Simulation summary

* layered hexagonal (held flat) Al0.75Sc0.25N with Zn on 4.17% of the cation sites and Hf on 4.17% of the cation sites, stress-free, one quasi-random Al32Sc12Hf2Zn2N48 cell: HSE06 on r²SCAN+rVV10 geometries (remark: not checked against measurements) energy relative to the wurtzite phase 91.9 meV per formula unit